Simulation summary

[r2SCAN+rVV10] OH-terminated m-HfO2(-111) (terminal OH: 2.3 nm⁻², bridging OH: 2.3 nm⁻²), surface O atom (bonded to Hf, and to Hf of the adsorbate; 0.3 Å above the adsorbate-free surface's top heavy atom; one of 2 alike) beside the adsorbed product of the step O-H* + (O)2Hf(NMe2)2* → (O)3Hf(NMe2)* + HNMe2 (earlier: Hf(NMe2)4 binds at O-H and loses NMe2 as HNMe2, then the grafted group loses NMe2 as HNMe2 to another O-H), surface coverage 0.76 nm⁻² (remark: the product may have lower forms): bond length O-Hf = 2.02 Å, bond length O-Hf (to the adsorbate) = 1.89 Å